interface between a-La₀.₈Zr₀.₂O₁.₆ and 4H-SiC by r2SCAN (remark: a learned potential made the glass) => density ρ of the insulating film 6.03 g/cc, relative permittivity of the insulating film at optical frequencies 4.28
interface between a-Al₀.₈Sc₀.₂O₁.₂₉N₀.₁₄ and GaN by r2SCAN (remark: a learned potential made the glass) => density ρ of the insulating film 3.10 g/cc, relative permittivity of the insulating film at optical frequencies 3.16
interface between a-HfO₂ and 4H-SiC by r2SCAN (remark: a learned potential made the glass) => density ρ of the insulating film 8.91 g/cc, relative permittivity of the insulating film at optical frequencies 4.13
interface between a-Ga₂O₃ and GaN by r2SCAN (remark: a learned potential made the glass) => density ρ of the insulating film 4.99 g/cc, relative permittivity of the insulating film at optical frequencies 3.40
interface between a-LaNbO₄ and GaN by r2SCAN (remark: a learned potential made the glass) => density ρ of the insulating film 5.31 g/cc, relative permittivity of the insulating film at optical frequencies 4.21
amorphous P0.8La0.2O2.3 on GaN by r2SCAN (remark: a learned potential made the glass) => density ρ of the insulating film 2.72 g/cc, relative permittivity of the insulating film at optical frequencies 2.27
amorphous Al0.5Sn0.5O1.27N0.32 on GaN by r2SCAN (remark: a learned potential made the glass) => density ρ of the insulating film 4.72 g/cc
interface between a-Hf₀.₈Ga₀.₂O₁.₉ and GaN by r2SCAN (remark: a learned potential made the glass) => density ρ of the insulating film 8.43 g/cc, relative permittivity of the insulating film at optical frequencies 4.05
interface between a-Hf₀.₇Mg₀.₃O₁.₇ and GaN by r2SCAN (remark: a learned potential made the glass) => density ρ of the insulating film 8.00 g/cc, relative permittivity of the insulating film at optical frequencies 3.91
amorphous Ge0.6Sc0.4O1.8 on GaN by r2SCAN (remark: a learned potential made the glass) => density ρ of the insulating film 3.74 g/cc, relative permittivity of the insulating film at optical frequencies 3.10
amorphous Ca2Sc2O5 on 4H-SiC by r2SCAN (remark: a learned potential made the glass) => density ρ of the insulating film 3.12 g/cc, relative permittivity of the insulating film at optical frequencies 3.50
interface between a-Sc₀.₉Mg₀.₁O₁.₄₅ and GaN by r2SCAN (remark: a learned potential made the glass) => density ρ of the insulating film 3.57 g/cc, relative permittivity of the insulating film at optical frequencies 4.05
interface between a-AlScO₃ and 4H-SiC by r2SCAN (remark: a learned potential made the glass) => density ρ of the insulating film 3.22 g/cc, relative permittivity of the insulating film at optical frequencies 3.32
interface between a-Si₀.₅Zr₀.₅O₁.₄₅N₀.₃₆ and 4H-SiC by r2SCAN (remark: a learned potential made the glass) => density ρ of the insulating film 3.78 g/cc, relative permittivity of the insulating film at optical frequencies 3.59
interface between a-P₀.₈In₀.₂O₂.₃ and GaN by r2SCAN (remark: a learned potential made the glass) => density ρ of the insulating film 2.60 g/cc, relative permittivity of the insulating film at optical frequencies 2.17
interface between a-Nb₀.₆Ge₀.₄O₂.₃ and 4H-SiC by r2SCAN (remark: a learned potential made the glass) => density ρ of the insulating film 3.28 g/cc, relative permittivity of the insulating film at optical frequencies 3.04
interface between a-Hf₀.₆La₀.₄O₁.₅₄N₀.₁₇ and GaN by r2SCAN (remark: a learned potential made the glass) => density ρ of the insulating film 7.91 g/cc, relative permittivity of the insulating film at optical frequencies 4.41
interface between a-P₀.₇Hf₀.₃O₂.₃₅ and GaN by r2SCAN (remark: a learned potential made the glass) => density ρ of the insulating film 3.31 g/cc, relative permittivity of the insulating film at optical frequencies 2.28
interface between a-Si₃N₄ and GaN by r2SCAN (remark: a learned potential made the glass) => density ρ of the insulating film 2.77 g/cc, relative permittivity of the insulating film at optical frequencies 3.87
amorphous Al0.9P0.1O1.6 on GaN by r2SCAN (remark: a learned potential made the glass) => density ρ of the insulating film 2.54 g/cc, relative permittivity of the insulating film at optical frequencies 2.39
amorphous Nb0.5Zr0.5O1.64N0.41 on 4H-SiC by r2SCAN (remark: a learned potential made the glass) => density ρ of the insulating film 4.80 g/cc, relative permittivity of the insulating film at optical frequencies 5.20
amorphous Ge1O1.45N0.36 on GaN by r2SCAN (remark: a learned potential made the glass) => density ρ of the insulating film 3.90 g/cc, relative permittivity of the insulating film at optical frequencies 3.06
interface between a-Al₀.₉Sc₀.₁O₁.₅ and GaN by r2SCAN (remark: a learned potential made the glass) => density ρ of the insulating film 2.88 g/cc, relative permittivity of the insulating film at optical frequencies 2.71
interface between a-Zr₀.₈Ca₀.₂O₁.₈ and GaN by r2SCAN (remark: a learned potential made the glass) => density ρ of the insulating film 4.75 g/cc, relative permittivity of the insulating film at optical frequencies 4.11
interface between a-Nb₀.₇Ti₀.₃O₂.₃₅ and GaN by r2SCAN (remark: a learned potential made the glass) => density ρ of the insulating film 3.11 g/cc, relative permittivity of the insulating film at optical frequencies 3.55
interface between a-TaO₂.₁₄N₀.₂₄ and 4H-SiC by r2SCAN (remark: a learned potential made the glass) => density ρ of the insulating film 7.27 g/cc, relative permittivity of the insulating film at optical frequencies 4.33
interface between a-MgSiO₃ and 4H-SiC by r2SCAN (remark: a learned potential made the glass) => density ρ of the insulating film 2.59 g/cc, relative permittivity of the insulating film at optical frequencies 2.40
amorphous La0.8Al0.2O1.5 on 4H-SiC by r2SCAN (remark: a learned potential made the glass) => density ρ of the insulating film 5.61 g/cc, relative permittivity of the insulating film at optical frequencies 3.91
interface between a-Si₀.₈Ca₀.₂O₁.₈ and 4H-SiC by r2SCAN (remark: a learned potential made the glass) => density ρ of the insulating film 2.31 g/cc, relative permittivity of the insulating film at optical frequencies 2.23
amorphous Zr0.9Si0.1O2 on 4H-SiC by r2SCAN (remark: a learned potential made the glass) => density ρ of the insulating film 4.92 g/cc, relative permittivity of the insulating film at optical frequencies 4.24
interface between a-Al₀.₅Mg₀.₅O₀.₇₆N₀.₃₃ and GaN by r2SCAN (remark: a learned potential made the glass) => density ρ of the insulating film 2.89 g/cc, relative permittivity of the insulating film at optical frequencies 3.24
interface between a-Hf₀.₉Zr₀.₁O₂ and 4H-SiC by r2SCAN (remark: a learned potential made the glass) => density ρ of the insulating film 8.40 g/cc, relative permittivity of the insulating film at optical frequencies 4.05